DFT-LDA run on orthorhombic NbZrHfGeO8 in P222, no. 16 (remark: doubtful: it includes the strain energy of another functional's geometry) finished: formation enthalpy = -3.14 eV atom⁻¹
GGA-PBEsol run on Sc2V in P-6m2, (11-20) surface, 7.0 Å film finished: net magnetic moment μ = 0.62 Bohr magnetons per atom
GGA-PBEsol run on rock-salt scandium bismuthide in Fm-3m, no. 225, (001)-oriented surface, 14.9 Å film finished: specific surface energy = 0.58 J m-2
GGA-PBEsol run on hexagonal NbTaC2 in P-6m2, no. 187, (11-20)-oriented surface, 9.2 Å film finished: electron work function = 4.16 eV
mBJ run on monoclinic ZnAg2SiSO3 in Pc, no. 7 finished: calculated band gap = 2.32 eV
PBE0@PBE run on trigonal Al2YInN4 in P3m1, no. 156, (11-20)-oriented surface, 8.5 Å film finished: electron affinity = 2.50 eV
MACE-MPA-0 (machine-learned potential) run on Ni2SeS in P3m1, B substituting for S, 1 in 9 finished: substitution energy E_sub = 0.84 eV
HSE06@PBE run on rhombohedral GaInS2 in R3m, no. 160, isolated sheet, 2 layers finished: calculated band gap = 2.26 eV
HSE run on HfNCl, Zr substituting for Hf in a sheet, 1 in 8 finished: VBM depth below vacuum = 7.43 eV
GGA-PBEsol run on C, As substituting for C in a sheet, 1 in 32 finished: net spin magnetic moment per cell = 0.999 μ_B, largest atomic spin magnetic moment = 0.132 μ_B
GGA-PBE run on FeSb2 in Pnnm, (010) surface, 13.0 Å film finished: average nearest-neighbor distance ⟨dNN⟩ = 2.564 Å, height difference between the highest and lowest nuclei in the film = 11.83 Å, minimum nearest-neighbour distance = 2.548 Å
GGA-PBEsol run on monoclinic SnGeSi4O12 in C2, no. 5 finished: formation enthalpy = -2.39 eV atom⁻¹
GGA-PBEsol run on orthorhombic MoW in Cmmm, no. 65, (010)-oriented surface, 13.5 Å film finished: electron work function = 4.45 eV
GGA-PBEsol run on orthorhombic platinum silicide in Pnma, no. 62, neutral V_Si center, under -2% of biaxial strain in the (001) plane, 32-atom cell finished: mean outward displacement of first-shell atoms from the defect site = -0.024 Å, greatest distance moved by any host atom = 0.157 Å
PET-OMat-S (machine-learned potential) run on cubic ZnMg3La4 in Im-3m, no. 229, neutral V_La center, 32-atom cell, from the pure elements finished: formation energy = 1.72 eV
PBE+D3(BJ) run on tetragonal Cs2TeSeO8 in I-4m2, no. 119 finished: density of states within about 0.4 eV of the Fermi energy = 0.816 states/eV per atom
DFT-LDA run on α-cesium chloride in Pm-3m, no. 221, (110)-oriented surface, 5.8 Å film finished: VBM depth below vacuum = 5.56 eV [experimental value: CsCl (Pm-3m): ionisation energy 7.71 eV (photoelectric threshold)]
r²SCAN run on zinc telluride, neutral Te_Zn center, 32-atom cell, Te-rich finished: formation energy = 1.88 eV
GGA-PBE run on MnO, (110) film, about 9 Å thick, with Fe for the outermost Mn finished: density of states within about 0.2 eV of the Fermi energy = 0.791 states/eV per atom, spin polarization ratio near the Fermi energy = -2.26 %, largest atomic spin magnetic moment = 4.219 μ_B
GGA-PBEsol run on tetragonal NiFe2Ru in P4/mmm, no. 123, (110)-oriented surface, 4.2 Å film (remark: doubtful: the cells may differ in a second way, such as a distortion that only some of them made, so their differences needn't come from the stated change) finished: density of states within about 0.2 eV of the Fermi energy = 1.392 states/eV per atom, spin polarization ratio near the Fermi energy = -15.11 %, largest atomic spin magnetic moment = 2.578 μ_B
PBE+D3(BJ) run on Ga3TeSe2, sheet (remark: doubtful: it includes the strain energy of another functional's geometry) finished: formation enthalpy = -0.41 eV atom⁻¹
DFT-LDA run on 3R-MoSSe in R3m, no. 160, isolated sheet, 4 layers finished: energy of cleavage = 0.39 J m-2
SCAN run on lead(II) selenide, thin film exposing the (001) face, about 9 Å thick, with Mg for the outermost Pb finished: calculated smallest direct gap = 1.170 eV
HSE run on ScBi2SbSe2Te4, isolated sheet (remark: doubtful) finished: VBM depth below vacuum = 5.78 eV